Calculated properties

| Compound | Space group | Case | Theory | Spin-up minus spin-down p occupation in the atom's PAW sphere [electrons] |
|---|---|---|---|---|
| monoclinic HfO2 | P21/c | Lu on Hf's site next to a vacancy of O, charge 0, spin 1/2, on the O site with 3 Hf at a mean 2.08 Å, about C1 symmetry, nucleus: O with 3 Hf at 2.10 to 2.26 Å and 1 Lu at 2.27 Å, 4.48 Å from the atom with the most spin | HSE06 | 0.014 |